Task: estimate the PBEsol+D3(BJ)-ATM result for delafossite CuLaO2 (space group R-3m) ((10-10) plane strained biaxially by +0.8%).
Answer: theoretical band gap 2.4 eV